DFT results

| Crystal | Symmetry | Theory | E_f [eV per atom] |
|---|---|---|---|
| Cu2ZnI4 | I-42m | r2SCAN | -0.55 |